compound & functional & remark & d$_{reactant}$(Mg-P), leaving ligand [Å] & Wiberg-Mayer bond order to the leaving group (total) & sum of Bader atomic charges over the leaving ligand in the reactant [e] & D$_e$ (frozen fragment geometries) [kJ mol⁻¹] \\
\hline
the gas-phase reaction MgCp2(PH3) → MgCp2 + PH3 & PBE0-D3(BJ) & a ligand is only loosely held & 5.582 & 0.00 & -0.01 & 12 \\